First-principles data

Substitutional Lu on the Hf site adjacent to substitutional Sc on the Hf site in m-hafnium oxide (charge -1, spin 1/2, about C1 symmetry, nucleus: Lu with 7 O at 2.14 to 2.33 Å, part of the defect, 2.24 Å from the atom with the most spin) was studied in DD-PBE0 on HSE06 geometries (remark: this charge is never the stable one), where its Voronoi atomic spin population ρ equals -0.001 electrons. Within HSE06, substitutional Cl on the C site adjacent to substitutional vanadium on the Si site in 4H-silicon carbide (4H polytype, charge +3, spin 1/2, on the quasi-cubic site of C and the quasi-cubic site of Si, about Cs symmetry, nucleus: Si with 4 C at 1.87 to 1.90 Å, 3.21 Å from the atom with the most spin, mean of 2 alike) is found to have a Voronoi atomic spin population ρ of 0.002 electrons, a l = 0 projected spin population in the atom's PAW sphere of 0.001 electrons and a p-orbital spin population in the atom's PAW sphere of 0.001 electrons. Substitutional In adjacent to interstitial Co in diamond cubic silicon (charge 0, spin 1, about C3v symmetry, nucleus: Si with 3 Si at 2.33 to 2.34 Å, 1 In at 2.59 Å and 1 Co at 2.80 Å, 2.8 Å from the atom with the most spin, mean of 3 alike) was studied in HSE06, where its Voronoi atomic spin population ρ equals 0.004 electrons, its l = 0 projected spin population in the atom's PAW sphere equals 0.003 electrons, its p-orbital spin population in the atom's PAW sphere equals -0.001 electrons and its atomic d spin population ρ_d (PAW sphere) equals 0.001 electrons.